Calculated properties

HISS run on H_i near the SiO2/Si0.75Ge0.25(110) interface, Si0.75Ge0.25 coherently strained to Si, 0.2 Å into the Si0.75Ge0.25 from interface 1, bonded to 1 Si at charge +1, bonded to 1 Si at charge -1, Fermi level at the VBM of Si0.75Ge0.25, against H2 molecules (remark: one site in one model; its rebonding leaves an atom further out short of a bond; its depth differs with its charge; not checked against measurements) finished: formation energy (charge -1) = 2.05 eV
RPBE on r²SCAN+rVV10 geometries run on (001)-oriented polar orthorhombic Hf0.5Zr0.5O2 (space group Pca2_1) between short-circuited tantalum-terminated TaN(111) electrodes, 8 cation planes thick, ordered alloy, rock-salt TaN strained to fit the film, abrupt single-domain model, polarization counted from cubic fluorite, with 1 O added for each outermost cation at its top interface, polarized toward the top interface (remark: not checked against measurements; an electrode reconstructed; an electrode reconstructed in the reference capacitor; includes any change in the interface's reconstruction) finished: energy change from the stoichiometric interface (relative to O2 at 0 K, uncorrected) = -3.85 eV per O added
PBEsol run on hydroxylated α-cristobalite SiO2(101) (single silanols, 4.9 OH/nm²), band of the O-H stretch of hydrogen-bonded OH bonded to Si (one mode per cell) at the reacting site after the step O-H* + HfCp2Cl2 → O-Hf(C5H5)2Cl* + HCl, 1.6 nm² cell (remark: such values missed their lab check in r2SCAN+rVV10; the product may have lower forms) finished: harmonic wavenumber = 3367 cm-1
rev-vdW-DF2 run on adsorbate-free Ru(0001), band of the rock of CH3 bonded to three Ru (mixed with the torsion of CH3 bonded to three Ru; the higher in wavenumber of 2 such; one mode per cell) at the reacting site after the step SiMe3* → SiMe2* + Me* (earlier: SiMe3(NMe2) dissociates at its bond to NMe2), 1.0 nm² cell (remark: such values missed their lab check in r2SCAN+rVV10; the product may have lower forms) finished: harmonic wavenumber = 475 cm-1
r2SCAN run on zinc monoselenide (F-43m), Na on Zn's site at the perfect screw dislocation, Burgers vector 1/2⟨110⟩, line along ⟨110⟩, lowest core structure found, one defect per 16.0 Å of line (remark: this method missed its lab check in Si; the core shifts or is rebuilt, so it depends on the defects' spacing) finished: binding energy to the dislocation (positive if they attract, charge -1) = 0.90 eV
HSE06 on r²SCAN geometries run on amorphous InGaZnO_x (In/Ga/Zn molar ratio 1/4/1), Ga atom (bonded to 5 O; 3.58 Å from the defect) at an O vacancy holding one H (charge -1; as H on metal; the missing O was bonded to 1 In, 2 Ga and 1 Zn; nearest metals Zn at 2.1 Å, In at 2.2 Å, Ga at 2.2 Å, Ga at 2.8 Å and Zn at 3.1 Å) (remark: such values missed their lab check; a learned potential made the glass; it may ionize in a larger cell; metals trap two of the electrons, and in HSE06 such forms are almost never as stable as charge +1) finished: quadrupole coupling C_Q of ⁷¹Ga = -11.7 MHz
r2SCAN run on tungstenite (tungsten(IV) sulfide) (P6_3/mmc), nitrogen incorporated on the sulfur sublattice, 2H polytype, at the measured lattice, charge 0, C3v symmetry finished: mean distance from N to 3 W neighbours (for the defect's N) = 2.011 Å, net spin moment = 1 μB
rev-vdW-DF2 run on SiH3SiHSiH3/Si-terminated Mo3Si(110) with an Br precoverage of 7.4 nm⁻², 1.35 nm² cell (remark: the layer rearranges into a higher form than its reference, and a lower one may exist) finished: net Bader charge on the adsorbate = 0.11 e, work function change on adsorption = -0.14 eV, highest harmonic wavenumber of the adsorbate = 2188 cm-1
r2SCAN run on B on Si's site with added H near the interface of SiO2 on Si(001) (model 2), 0.6 Å into the amorphous SiO2 from interface 1 (remark: one site in one model; this method missed its lab check) finished: Si-H bond length (charge state 0) = 1.473 Å, harmonic Si-H stretch wavenumber (charge state 0) = 2296 cm-1, anharmonic Si-H stretch wavenumber (charge state 0) = 2240 cm-1, harmonic Si-D stretch wavenumber (charge state 0) = 1652 cm-1, anharmonic Si-D stretch wavenumber (charge state 0) = 1623 cm-1
LAK on r²SCAN geometries run on amorphous InGaZnO_x (In/Ga/Zn molar ratio 1/2/1), O atom (neighbours Ga at 1.84 Å (which has 3 O), Ga at 1.86 Å (4 O), Zn at 2.05 Å (5 O); 2.75 Å from the defect) at an O vacancy holding one H (charge 0; as H on metal; the missing O was bonded to 2 Ga and 1 Zn; nearest metals Ga at 1.7 Å, Ga at 1.9 Å, Zn at 2.6 Å, Ga at 3.0 Å and Ga at 3.2 Å) (remark: a learned potential made the glass; it may ionize in a larger cell; this form is never the stable one in HSE06) finished: net s spin on the atom (in its PAW sphere) = 0.005 electrons, net p spin on the atom (in its PAW sphere) = 0.053 electrons
RPBE on r²SCAN geometries run on Ta2AlC (tantalum aluminum carbide) (P6_3/mmc), sodium diffusion by exchange with a vacancy, on Al's site, paired with a vacancy of Al (remark: the same calculation in r2SCAN missed its lab check; diffusion in real samples may be far faster) finished: activation energy of diffusion with equilibrium vacancies (against bulk Al) = 3.62 eV
r²SCAN with semicore states run on amorphous indium gallium oxide with an atomic In:Ga ratio of 1:2, O atom (bonded to 2 In and 1 Ga at 1.79 to 2.23 Å), defect-free, quenched sample 4 (remark: such values missed their lab check; a learned potential made the glass) finished: quadrupole coupling C_Q of ¹⁷O = 5.33 MHz